Simulation summary

Q: What does r2SCAN give for a (100) slab of tetragonal strontium copper arsenide (SrCu2As2) in P4/nmm, No. 129 (4.2 Å film)?
A: The surface energy is 0.72 J/m2.